Computed values

r2SCAN meta-GGA run on a-InGaZnO4 model prepared by cooling at 270 K/ps, Ga atom (neighbours O at 1.87, 1.90 and 1.91 Å; nearest metal Zn at 2.81 Å; 1.32 Å from the defect) with the most spin in its sphere at an O vacancy (charge +1; the missing O was bonded to 2 In and 1 Ga; nearest metals Ga at 1.3 Å, In at 2.3 Å, In at 3.0 Å, Zn at 3.1 Å and Zn at 3.6 Å) (remark: not checked against measurements; a learned potential made the glass; it may ionize in a larger cell; this method's Ga and In couplings were 30 to 70% too small in two measured radicals; the isotropic part lacks core polarization; this form is never the stable one in HSE06) finished: A_iso(⁶⁹Ga) = 2917 MHz, ⁶⁹Ga hyperfine tensor principal component with the smallest absolute value = 2849 MHz, intermediate-magnitude principal component of the gallium-69 hyperfine interaction = 2853 MHz, largest-magnitude principal component of the gallium-69 hyperfine interaction = 3050 MHz